Calculated properties

tBuOH adsorbed on bare Ir(111), non-dissociative adsorption, θ = 0.98 nm⁻² by vdW-DF2 => shortest bond length between an O atom of the adsorbate and an Ir atom of the surface 2.45 Å